First-principles data

We ran r²SCAN on a slab cut parallel to the (100) plane of hafnium zirconium cobalt arsenide HfZrCoAs (thickness t ≈ 10 Å (ordered-cell indices), P substitution at the outermost As sites) and found that its density of states within about 0.2 eV of the Fermi level is 0.521 states/eV per atom, its spin polarisation near the Fermi level is 8.09 % and its largest spin moment on one atom is 0.163 μB.

When the iron silicide Fe5Si (P4/mmm, no. 123) is calculated with GGA-PBEsol (remark: doubtful: it relaxed to a cell whose proportions differ from the given one's by over 8%), the net moment is 1.48 μB/atom.

When Pb substituting for P in FePSe (P21/c) (1 in 12) is calculated with r²SCAN, the lattice constant a is 5.783 Å, the lattice constant b is 5.749 Å, the lattice constant c is 5.825 Å, the mean distance from the doped site to its 4 nearest neighbours is 2.534 Å and the change in volume per atom is 2.953 %.

We ran DFT-LDA on γ-TiCu (P4/nmm, no. 129) and found that its density of states within about 0.4 eV of the Fermi level is 0.619 states/eV per atom.